Relaxed structures from a DFT study of the reaction In(CH3)2* → InCH3* + CH3* (decomposition of an adsorbed fragment; the group's CH3 moves to a surface Ge atom that is three or more bonds from its site, and its In atom bonds to a surface Ge atom that is two bonds from its site) at the two atoms of one dimer (Ge-In(CH3)2 and Ge-CH3) on otherwise clean Si(001)-2×1, with its top layer of Ge

They can include metastable forms and reference structures, such as a clean host or a free molecule. Learned potentials proposed many of the starting structures, and made any amorphous part.

A slab (C3Ge16H41InSi96), relaxed in r2SCAN+rVV10 with the first 64 atoms held:
157
Lattice="15.3748 0 0 0 15.3748 0 0 0 27.5" pbc="T T F"
H 1.922 0.789 6
H 5.766 0.789 6
H 9.609 0.789 6
H 13.453 0.789 6
H 1.922 3.055 6
H 5.766 3.055 6
H 9.609 3.055 6
H 13.453 3.055 6
H 1.922 4.633 6
H 5.766 4.633 6
H 9.609 4.633 6
H 13.453 4.633 6
H 1.922 6.899 6
H 5.766 6.899 6
H 9.609 6.899 6
H 13.453 6.899 6
H 1.922 8.476 6
H 5.766 8.476 6
H 9.609 8.476 6
H 13.453 8.476 6
H 1.922 10.742 6
H 5.766 10.742 6
H 9.609 10.742 6
H 13.453 10.742 6
H 1.922 12.32 6
H 5.766 12.32 6
H 9.609 12.32 6
H 13.453 12.32 6
H 1.922 14.586 6
H 5.766 14.586 6
H 9.609 14.586 6
H 13.453 14.586 6
Si 1.922 1.922 6.968
Si 5.766 1.922 6.968
Si 9.609 1.922 6.968
Si 13.453 1.922 6.968
Si 1.922 5.766 6.968
Si 5.766 5.766 6.968
Si 9.609 5.766 6.968
Si 13.453 5.766 6.968
Si 1.922 9.609 6.968
Si 5.766 9.609 6.968
Si 9.609 9.609 6.968
Si 13.453 9.609 6.968
Si 1.922 13.453 6.968
Si 5.766 13.453 6.968
Si 9.609 13.453 6.968
Si 13.453 13.453 6.968
Si 0 1.922 8.327
Si 3.844 1.922 8.327
Si 7.687 1.922 8.327
Si 11.531 1.922 8.327
Si 0 5.766 8.327
Si 3.844 5.766 8.327
Si 7.687 5.766 8.327
Si 11.531 5.766 8.327
Si 0 9.609 8.327
Si 3.844 9.609 8.327
Si 7.687 9.609 8.327
Si 11.531 9.609 8.327
Si 0 13.453 8.327
Si 3.844 13.453 8.327
Si 7.687 13.453 8.327
Si 11.531 13.453 8.327
Si 7.639 0 9.69
Si 15.322 0.001 9.683
Si 3.893 3.845 9.688
Si 7.672 3.842 9.686
Si 11.566 3.847 9.695
Si 15.35 3.845 9.689
Si 3.859 7.684 9.682
Si 7.647 7.686 9.681
Si 11.56 7.678 9.671
Si 15.327 7.686 9.685
Si 3.893 11.536 9.679
Si 7.671 11.533 9.676
Si 11.585 11.539 9.675
Si 15.361 11.531 9.686
Si 3.864 15.373 9.691
Si 11.533 15.373 9.69
Si 9.61 7.666 10.941
Si 9.635 11.545 10.94
Si 1.898 0.003 10.962
Si 1.939 3.844 10.964
Si 9.613 3.853 10.987
Si 1.902 7.686 10.964
Si 1.947 11.532 10.963
Si 9.579 15.361 10.987
Si 13.423 0.005 11.116
Si 5.791 3.844 11.125
Si 13.463 3.85 11.132
Si 5.746 7.681 11.108
Si 13.435 7.679 11.12
Si 5.785 11.546 11.109
Si 13.473 11.53 11.117
Si 5.75 15.37 11.136
Si 9.686 9.605 12.205
Si 1.917 1.923 12.301
Si 9.601 1.918 12.314
Si 1.911 5.766 12.302
Si 9.607 5.778 12.321
Si 1.939 9.609 12.301
Si 9.547 13.433 12.317
Si 1.915 13.456 12.297
Si 5.767 1.925 12.526
Si 13.442 1.921 12.523
Si 5.76 5.771 12.522
Si 13.42 5.768 12.538
Si 5.777 9.611 12.472
Si 13.466 9.607 12.507
Si 5.784 13.448 12.542
Si 13.451 13.456 12.506
Si 7.846 9.598 13.593
Si 11.45 9.601 13.745
Si 0.067 1.795 13.793
Si 7.759 1.798 13.814
Si 3.766 2.057 13.796
Si 11.45 2.058 13.815
Si 3.762 5.64 13.791
Si 11.407 5.697 13.811
Si 0.058 5.896 13.793
Si 7.745 5.858 13.826
Si 0.085 9.478 13.787
Si 3.799 9.744 13.788
Si 3.768 13.335 13.781
Si 11.431 13.409 13.751
Si 0.067 13.585 13.794
Si 7.764 13.506 13.865
Ge 2.906 0.006 14.604
Ge 10.529 0.039 14.633
Ge 0.925 3.848 14.604
Ge 8.662 3.826 14.647
Ge 2.92 7.698 14.599
Ge 0.936 11.532 14.597
Ge 10.884 7.682 15.038
Ge 8.309 11.463 15.049
Ge 8.374 7.795 15.12
Ge 10.817 11.496 15.053
Ge 0.522 0.003 15.406
Ge 3.308 3.85 15.407
Ge 11.04 3.867 15.403
Ge 0.538 7.69 15.403
Ge 3.321 11.544 15.388
Ge 8.16 15.363 15.418
In 7.214 9.658 16.69
H 12.697 7.887 16.822
H 12.678 11.531 16.796
C 11.627 7.678 16.862
C 11.591 11.581 16.861
H 11.472 6.695 17.307
H 4.766 8.679 17.304
H 11.3 12.519 17.334
H 11.133 8.43 17.475
H 11.229 10.749 17.463
C 5.408 9.369 17.853
H 4.89 10.313 18.008
H 5.677 8.92 18.81

A slab (C3Ge16H41InSi96), relaxed in r2SCAN+rVV10 with the first 64 atoms held:
157
Lattice="15.3748 0 0 0 15.3748 0 0 0 27.5" pbc="T T F"
H 1.922 0.789 6
H 5.766 0.789 6
H 9.609 0.789 6
H 13.453 0.789 6
H 1.922 3.055 6
H 5.766 3.055 6
H 9.609 3.055 6
H 13.453 3.055 6
H 1.922 4.633 6
H 5.766 4.633 6
H 9.609 4.633 6
H 13.453 4.633 6
H 1.922 6.899 6
H 5.766 6.899 6
H 9.609 6.899 6
H 13.453 6.899 6
H 1.922 8.476 6
H 5.766 8.476 6
H 9.609 8.476 6
H 13.453 8.476 6
H 1.922 10.742 6
H 5.766 10.742 6
H 9.609 10.742 6
H 13.453 10.742 6
H 1.922 12.32 6
H 5.766 12.32 6
H 9.609 12.32 6
H 13.453 12.32 6
H 1.922 14.586 6
H 5.766 14.586 6
H 9.609 14.586 6
H 13.453 14.586 6
Si 1.922 1.922 6.968
Si 5.766 1.922 6.968
Si 9.609 1.922 6.968
Si 13.453 1.922 6.968
Si 1.922 5.766 6.968
Si 5.766 5.766 6.968
Si 9.609 5.766 6.968
Si 13.453 5.766 6.968
Si 1.922 9.609 6.968
Si 5.766 9.609 6.968
Si 9.609 9.609 6.968
Si 13.453 9.609 6.968
Si 1.922 13.453 6.968
Si 5.766 13.453 6.968
Si 9.609 13.453 6.968
Si 13.453 13.453 6.968
Si 0 1.922 8.327
Si 3.844 1.922 8.327
Si 7.687 1.922 8.327
Si 11.531 1.922 8.327
Si 0 5.766 8.327
Si 3.844 5.766 8.327
Si 7.687 5.766 8.327
Si 11.531 5.766 8.327
Si 0 9.609 8.327
Si 3.844 9.609 8.327
Si 7.687 9.609 8.327
Si 11.531 9.609 8.327
Si 0 13.453 8.327
Si 3.844 13.453 8.327
Si 7.687 13.453 8.327
Si 11.531 13.453 8.327
Si 7.639 0 9.69
Si 15.322 0.001 9.683
Si 3.893 3.845 9.688
Si 7.672 3.842 9.686
Si 11.566 3.847 9.695
Si 15.35 3.845 9.689
Si 3.859 7.684 9.682
Si 7.647 7.686 9.682
Si 11.56 7.678 9.671
Si 15.327 7.686 9.685
Si 3.893 11.536 9.679
Si 7.672 11.533 9.677
Si 11.585 11.539 9.675
Si 15.361 11.531 9.686
Si 3.864 15.373 9.691
Si 11.533 15.373 9.69
Si 9.61 7.667 10.941
Si 9.635 11.544 10.941
Si 1.898 0.002 10.961
Si 1.939 3.844 10.964
Si 9.613 3.853 10.987
Si 1.903 7.687 10.963
Si 1.947 11.533 10.963
Si 9.579 15.362 10.987
Si 13.423 0.006 11.116
Si 5.791 3.844 11.125
Si 13.463 3.85 11.132
Si 5.746 7.681 11.108
Si 13.434 7.679 11.12
Si 5.785 11.546 11.109
Si 13.473 11.531 11.117
Si 5.75 15.369 11.136
Si 9.687 9.606 12.206
Si 1.918 1.923 12.3
Si 9.601 1.918 12.314
Si 1.91 5.766 12.302
Si 9.606 5.778 12.321
Si 1.94 9.609 12.3
Si 9.547 13.433 12.317
Si 1.915 13.456 12.298
Si 5.767 1.925 12.526
Si 13.442 1.921 12.523
Si 5.759 5.77 12.522
Si 13.419 5.768 12.538
Si 5.777 9.612 12.472
Si 13.466 9.608 12.508
Si 5.784 13.448 12.542
Si 13.451 13.456 12.506
Si 7.846 9.6 13.593
Si 11.451 9.601 13.747
Si 11.43 13.41 13.75
Si 0.068 1.795 13.792
Si 7.759 1.798 13.813
Si 3.766 2.056 13.795
Si 11.45 2.059 13.815
Si 3.762 5.639 13.791
Si 11.405 5.697 13.81
Si 0.058 5.897 13.793
Si 7.744 5.858 13.826
Si 0.085 9.479 13.786
Si 3.799 9.743 13.788
Si 3.768 13.334 13.782
Si 0.067 13.586 13.794
Si 7.765 13.505 13.865
Ge 2.906 0.005 14.605
Ge 10.529 0.039 14.632
Ge 0.925 3.848 14.603
Ge 8.662 3.826 14.646
Ge 2.92 7.697 14.6
Ge 0.936 11.533 14.597
Ge 10.883 7.681 15.038
Ge 8.372 7.796 15.119
Ge 8.309 11.463 15.051
Ge 10.817 11.498 15.053
Ge 0.523 0.004 15.406
Ge 3.308 3.849 15.407
Ge 11.039 3.867 15.404
Ge 0.537 7.691 15.402
Ge 3.321 11.543 15.389
Ge 8.16 15.363 15.418
In 7.226 9.657 16.7
H 12.702 7.811 16.821
H 12.674 11.579 16.799
C 11.622 7.668 16.864
C 11.586 11.595 16.863
H 11.407 6.705 17.327
H 11.266 12.521 17.34
H 4.771 8.717 17.369
H 11.175 8.46 17.462
H 11.249 10.749 17.46
C 5.433 9.41 17.892
H 4.933 10.365 18.03
H 5.705 8.981 18.857
